First-principles data

Crystal, Symmetry, System, Method, Result
V-phase AlSc2Si2, -, "(100) face, 13.1 Å thick", PBEsol, calculated Eg 0.0 eV
tetragonal ScYMg14, #123, -, r2SCAN+SOC, formation enthalpy 0.0 eV/atom